Computed values

r2SCAN+rVV10 gives a metal–ferroelectric–metal stack (P4mm KNbO<sub>3</sub> (001) film, IrAl (001) electrodes with Ir termination, short-circuited) (thickness 16 cation planes, NbO<sub>2</sub> at the lower interface and KO at the upper, CsCl-type IrAl electrodes at the film's in-plane lattice constant, abrupt interfaces, one domain, P↑ pointing at the top interface) (remark: not checked against measurements; the electrode is strained by up to 6.1%) an out-of-plane strain ε<sub>zz</sub> in the middle of the film (vs. bulk at the same in-plane lattice constants) of -0.4 %.
r2SCAN+rVV10 gives a shorted metal-ferroelectric-metal structure of Pca2_1 Hf<sub>0.5</sub>Zr<sub>0.5</sub>O<sub>2</sub>(001) with W(110) as top and bottom electrodes (8 cation planes thick, ordered alloy, bcc W strained to fit the film, abrupt single-domain model, polarization relative to cubic fluorite, Ti replacing the metal in the top electrode's first plane, P pointing toward the top interface) (remark: not checked against measurements) an out-of-plane strain ε<sub>zz</sub> in the middle of the film (vs. bulk at the same in-plane lattice constants) of 0.3 % and an average out-of-plane polar cation–anion displacement in the bulk of 0.29 Å.
r2SCAN+rVV10 gives a SrO-terminated SrVO<sub>3</sub>(001) top electrode / P4mm PbTiO<sub>3</sub>(001) / SrO-terminated SrRuO<sub>3</sub>(001) bottom electrode stack in short circuit (17 cation planes thick, ending in TiO2, cubic perovskite SrRuO3 and cubic perovskite SrVO3 strained to fit the film, abrupt single-domain model, polarized away from the top interface) (remark: not checked against measurements) an out-of-plane strain ε<sub>zz</sub> in the middle of the film (vs. bulk at the same in-plane lattice constants) of -3.3 % and an average out-of-plane polar cation–anion displacement in the bulk of 0.41 Å.